According to PBEsol ΔSCF on r2SCAN+rVV10 geometries, a surface Co atom (bonded to 9 Co, and to Br of the adsorbate; level with the adsorbate-free surface's top heavy atom; one of 6 alike) beside intact adsorbed HfBr4 on adsorbate-free Co(0001) (coverage 1.19 × 10¹⁴ cm⁻²) (remark: its lab check passed, but had no case like this; its calibration, in a metal, may not carry over; about the mean of a spin-split line) has a Co 2p3/2 core-level binding energy (CLBE, Fermi-level reference, aligned to one measured peak) of 778.14 eV.